{"compound": "amorphous 1:4:1 indium-gallium-zinc oxide", "system": "O atom (neighbours Ga at 1.85 Å (which has 4 O), Ga at 1.87 Å (4 O), Ga at 1.91 Å (5 O); 2.41 Å from the defect) at an O vacancy (charge +2; the missing O was bonded to 1 In and 3 Ga; nearest metals Ga at 2.1 Å, Ga at 2.2 Å, Ga at 2.3 Å, In at 2.5 Å and Ga at 3.1 Å), broadening = 1 eV, energy calibrated to expt. ZnO peak", "method": "LAK with a full core hole on r²SCAN geometries", "remark": "such values missed their lab check; a learned potential made the glass; includes a lasting rearrangement of the glass", "onset of the O K-edge absorption (where the cross-section reaches 0.25 Mb) [eV]": 532.80, "centroid of the O K-edge absorption (over 528 to 548 eV) [eV]": 538.89, "peak energy of the O K-edge absorption (1st of 2 peaks) [eV]": 534.9, "peak energy of the O K-edge absorption (2nd of 2 peaks) [eV]": 538.1}
{"compound": "α-Al2O3", "space_group": "R-3c", "system": "C on O's site next to Ge on Al's site, in its lowest form at each charge", "method": "DD-r²SCAN", "remark": "not checked against measurements", "relaxation volume (charge +1, Fermi level at the valence band top) [Å³]": 6.6, "relaxation volume (charge +1, Fermi level at the conduction band bottom) [Å³]": 14.6}
{"compound": "Co_Ru substitutional defect at the Σ9 (221)[1-10] symmetric tilt GB in RuAl (CsCl type)", "system": "1 solute atom per 0.80 nm²", "method": "r2SCAN", "remark": "not checked against measurements; the fracture surfaces are metastable", "Rice-Wang change in the work of separation per solute atom (negative if embrittling) (solute at its most stable site on either fracture surface) [eV]": -0.75, "change in the work of separation per area (solute at its most stable site on either fracture surface) [J/m²]": -0.15, "free-surface segregation energy from a substitutional site in bulk RuAl (negative if bound) (solute at its most stable site on either fracture surface) [eV]": -0.93}
{"compound": "amorphous In-Zn-O with In:Zn = 2:1", "system": "O atom (bonded to 4 In; 2.76 Å from the defect) at an O vacancy with one H 2.7 Å away (charge -1; as H on metal; the missing O was bonded to 3 In and 1 Zn; the metals nearest to the vacant site are In at 1.5 Å, In at 2.1 Å, Zn at 2.2 Å, In at 2.4 Å and In at 3.7 Å)", "method": "LAK on r²SCAN geometries", "remark": "such values missed their lab check; a learned potential made the glass; it may ionize in a larger cell; metals trap two of the electrons, and in HSE06 such forms are almost never as stable as charge +1", "quadrupole coupling C_Q of ¹⁷O [MHz]": 1.81}
{"compound": "bixbyite In2O3", "space_group": "Ia-3", "system": "Cr migration by the interstitial mechanism, path: the lowest for long-range travel, charge +3", "method": "r2SCAN", "remark": "depends on the cell's size; a rival form or path lies close; the supercell may bias an open shell's anisotropy; not checked against measurements", "lowest principal value of the saddle's elastic dipole less the ground state's orientation average (positive if it expands the crystal) [eV]": -9.6, "middle principal value of the saddle's elastic dipole less the ground state's orientation average (positive if it expands the crystal) [eV]": 11.2, "highest principal value of the saddle's elastic dipole less the ground state's orientation average (positive if it expands the crystal) [eV]": 15.2}
{"compound": "Si-N bond scission by aqueous HF in SiF3-N(SiH3)2 (a model cluster for Si3N4)", "system": "1 explicit waters beyond the reactants, c(etchant) = 1 mol/L, associative", "method": "DLPNO-CCSD(T)/CBS//B3LYP-D4 plus ωB97M-V/SMD solvation", "remark": "this method missed its lab check; no saddle was found, so a constrained structure stands in for it", "Gibbs energy of the fourth transition state relative to the separated reactants (Si-N breaks, 25 °C) [kJ/mol]": 5.0}
{"compound": "Si on Se's site in free-standing monolayer 1T-ZrSe2", "method": "HSE06", "remark": "such sites, shapes and spins missed their lab check", "net spin moment (charge -1) [μB]": 1, "distance from the Si atom to its nearest neighbour, Zr (charge -1) [Å]": 2.55, "Bader charge of the Si atom (charge -1) [e]": -0.86, "net spin moment (charge -2) [μB]": 0.0, "distance from the Si atom to its nearest neighbour, Zr (charge -2) [Å]": 2.56, "Bader charge of the Si atom (charge -2) [e]": -1.06}
{"compound": "monoclinic InGaZnO4", "space_group": "P2/m, No. 10", "system": "vacancy–Ga complex (VZn–GaZn), ordered cations, spin moment of 1 μB in the +2 charge state and 0 μB in the +1 charge state", "method": "HISS", "remark": "one charge is never the lowest (negative U)", "mass-weighted displacement ΔQ between the charge states (+2/+1) [amu^½ Å]": 3.09, "largest displacement of an atom between the charge states (+2/+1) [Å]": 0.26}
{"compound": "SiMe3(NMe2) adsorbed on α-quartz SiO2(10-10) with 7.6 vicinal silanols per nm²", "system": "coverage 0.76 per nm², intact", "method": "r²SCAN+rVV10", "remark": "at best metastable, as a reacted form is lower in r2SCAN+rVV10", "shortest hydrogen bond (O-H···N, from the surface's H to the acceptor) [Å]": 1.45, "largest change in Si-N bond length on adsorption [Å]": 0.057, "largest change in C-N bond length on adsorption [Å]": 0.023, "largest change in C-H bond length on adsorption [Å]": -0.013}
{"compound": "Nb cluster with 5 atoms on Al(111)", "system": "lowest-energy structure found, unreacted with the surface", "method": "r²SCAN+rVV10", "remark": "this method missed its lab check; rests on an intact structure that is metastable against reacting with the surface", "binding energy per atom against isolated adatoms (positive if bound) [eV]": 1.54, "energy to detach one atom as an isolated adatom [eV]": 1.86, "energy per atom relative to the bulk metal [eV]": 1.57, "binding energy per atom against free atoms (positive if bound) [eV]": 5.19, "energy to split into adsorbed clusters of 3 and 2 atoms [eV]": 1.37}
{"compound": "bare, distorted (100) surface of cubic TaN", "system": "C atom (bonded to 3 H and Pt, and to Ta of the surface) of intact adsorbed Pt(MeCp)Me3, surface coverage 0.65 nm⁻²", "method": "r²SCAN ΔSCF on r²SCAN+rVV10 geometries", "remark": "its lab check passed, but had no case like this; the thin slab distorts; the surface is metastable, as it has a lower form; partly dissociated, with a bond stretched by over 18%; the slab is probably too thin, so it may be 0.4 eV off", "core-level C 1s binding energy (from the Fermi level, calibrated to one measured line) [eV]": 284.05}
{"compound": "zinc-blende AlAs", "space_group": "F-43m", "system": "Te on As's site next to interstitial H, charge 0, atom: Te with 4 Al at 2.66 to 3.13 Å, part of the defect", "method": "r²SCAN ΔSCF", "remark": "such values missed their lab check, which had only other elements; one k-point can split like atoms by about 0.3 eV", "core-level Te 3d binding-energy shift (relative to Te on As's site at charge +1) [eV]": -0.72, "initial-state part of the Te 3d shift (relative to Te on As's site at charge +1) [eV]": -0.72, "final-state (screening) part of the Te 3d shift (relative to Te on As's site at charge +1) [eV]": 0.00}